| Crystal | Space group | Case | Method | Remark | Result |
|---|---|---|---|---|---|
| WHfO₄ | Pmn2₁ | - | PBE | - | N(E) within ~0.4 eV of E_F 0.355 states/eV per atom |
| Hf₂CSi | Imm2 | - | r2SCAN | - | a 3.106 Å; lattice parameter b 7.551 Å; c-axis lattice parameter 4.954 Å; density 11.35 g/cm^3; average nearest-neighbor distance 2.242 Å; minimum distance between any two atoms 2.029 Å |
| WMo₃N₂(010) slab | Imm2 | 4.2 Å thick film | PBE | - | calculated band gap E_g 0.00 eV |
| Cs₂FI(100) slab | P4/mbm | 4.4 Å thick film | PBEsol | - | average nearest-neighbor distance 3.000 Å; distance between the top and bottom atomic planes of the slab 2.004 Å; minimum distance between any two atoms 2.807 Å |
| CoFe | - | (110)-cut slab, thickness ≈ 10 Å, Pt substituted for the outermost Fe | PBEsol | - | net spin moment 1.74 Bohr magnetons per atom |
| TiGeO₄ | Cmmm | - | PBEsol | doubtful | direction-averaged optical dielectric constant 5.980; long-wavelength index of refraction (isotropic average) 2.445 |
| Nb₂Sn₂S₅Se₃ | Cm | - | LDA | - | volume 22.1 Å3/atom |
| WMoSe₂Te₂ | P3m1 | neutral molybdenum antisite on the tellurium site (next to 3 W), 24-atom simulation cell | rev-vdW-DF2 | - | mean outward relaxation of the nearest neighbours around the defect -0.145 Å; largest displacement of a host atom 0.164 Å |
| NbPS | Immm | - | PBE | - | N(E) within ~0.4 eV of E_F 0.511 states/eV per atom |
| Al₃Ga₃As₄Bi₂ | Cm | neutral gallium antisite on the arsenic site (site 2 of 2), 48-atom simulation cell | PBE0 | doubtful | calculated largest gap near E_F 0.667 eV |
| Ti₄CrWN₆ | C2/m | - | PBE | - | net spin moment 0.18 Bohr magnetons per atom |
| CaN₂ (calcium pernitride) | - | (100)-cut slab, thickness ≈ 9 Å, Mg substituted for the outermost Ca | PBE+D3 | - | N(E) within ~0.2 eV of E_F 0.591 states/eV per atom |